Formula, Space group, System, Method, Remark, Result
"bond-breaking step CH3CH(CH3)OH* → CH3C(CH3)OH* + H* on oxygen-precovered molybdenum (110), 10.7 O nm⁻²", -, supercell area of 1.12 nm², harmonic transition-state theory on optB88-vdW//rev-vdW-DF2, "the same calculation in rev-vdW-DF2 missed its lab check on clean surfaces' barriers; the layer has a lower arrangement that the search missed; any barrier to entering the layer is left out; may be too fast, as any rise to the separated fragments isn't counted", "log10 γ (reaction probability per gas-phase collision with the surface, no blocking by the layer, 300 °C) -4.6"
gas-phase abstraction Ru(cod)(CO)3 + O → Ru(cyclo[CH2CH2CHCHCH2CHCHCH])(CO)3 + OH, -, "cod: 1,5-cyclooctadiene", ωB97M-V//ωB97X-D3(BJ), this method missed its lab check on activation energies; the saddle lies below the separated products, "TS enthalpy relative to isolated reactants (triplet surface, T = 298 K) -84.3 kJ/mol"
amorphous InGaZnO4 of low density (4.75 g/cm³), -, "Zn atom (bonded to 4 O; 2.67 Å from the defect) at an O vacancy (charge +2; the missing O was bonded to 1 In, 1 Ga and 2 Zn; nearest metals Zn at 1.9 Å, Ga at 2.2 Å, In at 2.6 Å, Zn at 2.7 Å and Zn at 3.0 Å)", HSE06 on r2SCAN geometries, such values missed their lab check; a learned potential made the glass; includes a lasting rearrangement of the glass, zinc-67 quadrupolar coupling C_Q -32.7 MHz
decomposition of chemisorbed or physisorbed CHOH to surface-bound HCO and H on Si/Ti-terminated Ti5Si3(0001), -, -, harmonic transition-state theory on RPBE//rev-vdW-DF2, the program warned about an electronic state, base-10 logarithm of the forward reaction rate constant in s⁻¹ at 200 °C 8.6; base-10 logarithm of the forward reaction rate constant in s⁻¹ at 300 °C 9.5; base-10 logarithm of the forward reaction rate constant in s⁻¹ at 400 °C 10.1; base-10 logarithm of the per-site reverse rate constant in s⁻¹ at 300 °C and unit coverages -8.9
tungsten carbide (WC), P-6m2, "Ga atom occupying a C lattice site (GaC), rich limits from the elemental reference phases or the onset of spontaneous vacancy formation, neglecting secondary compound phases", optB86b-vdW on r2SCAN geometries, not checked against measurements, heat of solution of bulk gallium at the W-rich limit 5.33 eV; heat of solution of bulk gallium at the C-rich limit 5.82 eV
gaseous Se2, -, name: diselenium, binary-encounter-Bethe (BEB) theory on G0W0 levels//ωB97X-D3(BJ), not checked against measurements, total EI cross section (10 eV) 0.244 Å²; total EI cross section (12 eV) 1.02 Å²; total EI cross section (15 eV) 2.78 Å²; total EI cross section (20 eV) 5.01 Å²; total EI cross section (30 eV) 7.58 Å²; total EI cross section (50 eV) 8.95 Å²
RuTi, Pm-3m, "migration of the O interstitial, at the top of the highest barrier on the 3D diffusion pathway, 2 Ti and 3 Ru neighboring O", r2SCAN meta-GGA, -, QTAIM atomic charge q(O) -1.18 e; O Bader volume 8.2 Å^3
amorphous Ga-Zn mixed oxide with a molar Ga-to-Zn ratio of 1:5, -, "Ga atom (neighbours O at 1.83, 1.85 and 1.90 Å; H at 1.65 Å; nearest metal Ga at 3.09 Å; 1.65 Å from the defect) at an O vacancy holding one H (charge +1; as H on metal; the missing O was bonded to 1 Ga and 2 Zn; nearest metals Ga at 1.8 Å, Zn at 1.9 Å, Zn at 2.4 Å, Zn at 3.3 Å and Zn at 3.6 Å)", HSE06 on r2SCAN geometries, such values missed their lab check; a learned potential made the glass, ⁷¹Ga quadrupolar coupling constant C_Q -8.3 MHz; electric field gradient asymmetry parameter 0.84
reaction Ru(Me-amd)2(CO)2* → Ru(CH3NC(CH3)NCH2)(Me-amd)(CO)2* + H* on Ru(0001) precovered with 1.9 Me-amd per nm², -, "1.59 nm² cell, Me-amd: N,N'-dimethylacetamidinate", harmonic transition-state theory on RPBE//rev-vdW-DF2, "may be too fast, as any rise to the separated fragments isn't counted", "log10 γ (reaction probability per gas-phase collision with the surface, no blocking by the layer, 300 °C) -32.9"
GaAlSb2, P-4m2, "interstitial Fe, an ordered alloy", HSE06 hybrid DFT, this charge state isn't settled, "shortest Fe–Ga bond length, q = +1 2.64 angstrom"
amorphous Al2O3 film with Mo(110) top and bottom electrodes and 6.2 × 10¹⁴ cm⁻² of extra oxygen, -, Mo atom (bonded to 1 H at 1.89 Å and 8 Mo at 2.62 to 3.19 Å; bonded to the added H; in the electrode's outer plane) at H on O's site (1.0 Å outside the electrode's outer plane) in a stack, r2SCAN ΔSCF, "atoms' shifts narrowly missed their lab check; one small model of the interface; the stack has a lower, rebuilt form", Mo 3d core-level shift relative to the same atom in the defect-free structure -0.12 eV
zinc-blende ZnS, F-43m, "Ti atom occupying a Zn lattice site (TiZn), net spin moment: 0 μB for charge +2, 1 μB for charge +1", DD-r2SCAN + one-dimensional multiphonon theory with HSE06 coupling, "other routes probably dominate; such values missed their lab check badly, and real capture can be far faster", "direct NMP hole capture cross section, 300 K, charge state +1 7.5e-23 cm²"
amorphous In2O3, -, "O atom (bonded to 3 In; 2.85 Å from the defect) at an O vacancy holding two H (charge +2; as one H on metal and a hydroxyl; the missing O was bonded to 4 In; nearest metals In at 2.0 Å, In at 2.3 Å, In at 2.4 Å, In at 2.9 Å and In at 4.0 Å)", r2SCAN meta-GGA, "not checked against measurements; a learned potential made the glass; without the cell's charged background, about 0.2 eV higher per unit of positive charge; with the core hole its sign may differ", initial-state O 1s core-level binding energy shift relative to the O average in the defect-free film 0.10 eV; defect-induced initial-state shift in the O 1s binding energy of the same atom 0.59 eV
single layer of SnS-type PbGeSSe with Ge and Se in the upper sublayer and Pb and S in the lower sublayer, -, energy-minimized from a polar starting model, r2SCAN meta-GGA, not checked against measurements, cation effective charge over the full polar displacement 4.5 e
nickel disilicide (NiSi2), Fm-3m, "vacancy-mediated migration of Rh, Ni-site substitutional–vacancy pair, vacancy also on the Ni site", optB86b-vdW on r2SCAN geometries, not checked against measurements; an upper bound; activation energies built on it missed their lab check, "migration barrier in all three dimensions 3.69 eV; highest saddle-point energy for solute jumps, relative to the most stable solute–vacancy pair 3.32 eV"
α-quartz SiO2(0001) with 9.7 geminal silanols per nm², -, "one impact of a neutral 25 eV Ar atom, incident along the normal, aimed at a point 0.1 Å from the highest Si atom, on a line that passes 1.36 Å from O at the top and 1.42 Å from O 0.2 Å below the top, slab at 0 K", r2SCAN molecular dynamics, "not checked against measurements; the total energy wasn't well conserved; one trajectory, not a mean", KE of reflected Ar 1.31 eV; final-to-initial energy ratio of scattered Ar 5.2 %
reaction of HF with In(OH)2(H2O)–AsH2 (model compound for InAs) that cleaves the In–As linkage in aqueous solution, -, "1 further explicit water, [etchant] = 1 M, path with the metal binding the incoming group first", DLPNO-CCSD(T)/CBS//B3LYP-D4 plus ωB97M-V/SMD solvation, this method missed its lab check; includes the metal's uptake of water; the metal may hold too few waters, Gibbs free energy of the product complex relative to the separated reactants at 25 °C 24.2 kJ/mol
amorphous In-Ga-Zn oxide (In:Ga:Zn = 2:1:2), -, "In atom (bonded to 6 O; 3.72 Å from the defect) at interstitial H (charge +1; as a hydroxyl; nearest metals Zn at 2.5 Å, In at 2.7 Å, Zn at 2.7 Å, In at 2.8 Å and In at 3.5 Å)", r2SCAN meta-GGA, "such values missed their lab check, which had only other elements; a learned potential made the glass; includes a lasting rearrangement of the glass; the sign means little, as η is near 1", C_Q (e²qQ/h) of ¹¹⁵In -77 MHz; electric field gradient asymmetry parameter 0.94
an O vacancy near the interface of amorphous La2O3 on amorphous SiO2, -, 0.3 Å into the amorphous SiO2 from interface 1, HSE06 hybrid DFT, one site in one model; this method missed its lab check, +2/0 trap level above the valence band edge of amorphous La2O3 2.47 eV
a free-standing (-111) film of 6 cation layers cut from monoclinic (P21/c) Hf0.5Zr0.5O2, -, "Hf and Zr in alternate planes, with 2 H2O taken up on each face, doped with 2 Gd for Hf and 1 O vacancy per 44 Å² cell, dopants in the middle layers", r2SCAN+rVV10, not checked against measurements; sensitive to the arrangement of H, "average bond-vector distortion on doping, cation layer 1 counted from the higher-vacuum-level face of the undoped film 0.01 angstrom; average bond-vector distortion on doping, cation layer 2 counted from the higher-vacuum-level face of the undoped film 0.02 angstrom; average bond-vector distortion on doping, cation layer 3 counted from the higher-vacuum-level face of the undoped film 0.07 angstrom; average bond-vector distortion on doping, cation layer 4 counted from the higher-vacuum-level face of the undoped film 0.50 angstrom; average bond-vector distortion on doping, cation layer 5 counted from the higher-vacuum-level face of the undoped film 0.23 angstrom; average bond-vector distortion on doping, cation layer 6 counted from the higher-vacuum-level face of the undoped film 0.12 angstrom"
(NH2 + H)/Si(100)-(2×1) with one pair on every dimer and all pairs oriented alike along the row, -, "band of the torsion of CH3 bonded to C (mixed with the motion of the slab's own bonds; one mode per cell) at the reacting site after the step N-H* + Hf(NEtMe)4 → N-Hf(NEtMe)3* + HNEtMe, 1.2 nm² surface cell", rev-vdW-DF2, "not checked against measurements; the product may have lower forms; less sure, as it couples to atoms that were held", I_IR per cell (E ⊥ surface) 0.3 km/mol
4H-silicon carbide, P63mc, "B–P complex (BC–PC), 4H polytype, charge +1, spin 1/2, on the quasi-cubic site of C and the quasi-cubic site of C, about C1 symmetry, nucleus: C with 4 Si at 1.88 to 1.90 Å, 3.07 Å from the atom with the most spin", DD-PBE0 on HSE06 geometries, -, isotropic ¹³C hyperfine coupling constant 16.0 MHz; dipolar ¹³C hyperfine coupling constant T (A∥ = a_iso + 2T) 7.85 MHz; N↑ − N↓ in the atom's Voronoi cell 0.073 electrons
B-O bond-breaking reaction of water with the borosilicate glass model B(OH)2-OSi(OH)3 in aqueous solution, -, "no further explicit waters, etchant at 1 mol/L, direct path with no adduct", DLPNO-CCSD(T)/CBS//B3LYP-D4 plus ωB97M-V/SMD solvation, this method missed its lab check, "free energy of activation ΔG_act (25 °C, max. rise from reactants or any prior minimum) 149.3 kJ/mol; log10 k (Eyring, per bond, k in s⁻¹, 25 °C, pure water) -13.4"
reaction SiH3N(CH3)2* → N(CH3)2* + SiH3* on Ru/Si-terminated CsCl-type RuSi(110) precovered with 7.2 Cl per nm², -, supercell area of 0.97 nm², optB88-vdW//rev-vdW-DF2, "the same calculation in rev-vdW-DF2 missed its lab check on clean surfaces' barriers; the barrier may be too high, as the path starts above the reactants' lowest state; the layer rearranges into a higher form than its reference, and a lower one may exist; only an estimate, as no saddle converged", "apparent activation energy relative to the gas-phase reactant 1.71 eV; coverage-induced shift of the transition-state energy from its clean-surface value, both relative to the gas phase 2.63 eV"
InP(110) (clean surface), -, "surface In atom (bonded to 3 P, and to Si of the adsorbate; 0.2 Å below the adsorbate-free surface's top heavy atom) beside the adsorbed product of the step Si2Cl6 → SiCl3* + SiCl3* (SiCl3 = trichlorosilyl), adsorbed at an areal density of 0.68/nm²", r2SCAN+rVV10, the product may have lower forms, minimum bond distance r_min(In–P) 2.53 angstrom; distance from In to its farthest bonded P neighbor 2.69 angstrom; substrate–adsorbate bond distance d(In–Si) 2.62 angstrom
interstitial O near the interface of amorphous HfO2 on amorphous In3GaZn2O8, -, "0.3 Å into the amorphous In3GaZn2O8 from interface 2, bonded to 1 Hf + 1 In + 1 O at charge 0, bonded to 2 Hf + 1 In at charge -2", TASK, one site in one model; the glass itself may hold the carrier; its depth differs with its charge; the same calculation in HSE06 missed its lab check, 0/-2 trap level above the valence band edge of amorphous In3GaZn2O8 1.25 eV
amorphous InGaZnO_x (In/Ga/Zn molar ratio 3/1/1), -, "In atom (bonded to 6 O; 3.81 Å from the defect) at interstitial H (charge -1; as H on metal; nearest metals Zn at 1.7 Å, In at 1.8 Å, Zn at 2.8 Å, Ga at 3.1 Å and In at 3.2 Å)", LAK on r2SCAN geometries, "such values missed their lab check, which had only other elements; a learned potential made the glass; usually not the lowest form at this charge", C_Q (e²qQ/h) of ¹¹⁵In 253 MHz
formation of CH3CH2O* and H* from CH3CH2OH* on the Rh(111) slab with EtCp preadsorbed at a surface density of 1.9 nm⁻², -, supercell area of 1.57 nm², rev-vdW-DF2, this method missed its lab check on clean surfaces' barriers; it binds differently on the clean surface; the clean surface's cell may differ in width, "coverage-induced shift of the transition-state energy from its clean-surface value, both relative to the gas phase 0.00 eV"
clean W(110) surface, -, "band of the C-O stretch of O bonded to C and two W (the higher in wavenumber of 2 such; one mode per cell) at the reacting site after the step Mo(CO)6 → Mo(CO)5* + CO*, 1.1 nm² surface cell", DFT (PBEsol), the product may have lower forms, average bond length for the stretching mode 1.286 angstrom
amorphous Si2N2O, -, "reaction Si-O + CH3OH → Si-OCH3 + H-O of one molecule with one Si-O bond, lowest found in a search over such bonds", PBE0-D3(BJ) on r2SCAN+rVV10 geometries, the same calculation in r2SCAN+rVV10 missed its lab check on reaction energies; a learned potential made the glass; the attacked bond doesn't fully break, energy of the product minus that of the free molecule plus the empty glass -0.67 eV
HOCl + Si(GeH3)4 → HCl + Si(GeH3)3(OGeH3) (in water), -, "purely implicit solvation in pure water, undissociated molecules at 1 M", ωB97M-V/SMD//B3LYP-D4, checked against only a few measurements, "ΔG of reaction (25 °C) -314.3 kJ/mol; reaction energy (electronic, no ZPE or thermal corrections) -315.9 kJ/mol"
SnF4(001), -, "reaction Sn(NMe3)* + NMe3(g) → Sn(NMe3)2* at a top Sn atom (originally bonded to 6 F), 1.65 nm² cell", rev-vdW-DF2//r2SCAN+rVV10, not checked against measurements; a state may be metastable, reaction energy of the ligand uptake step 0.23 eV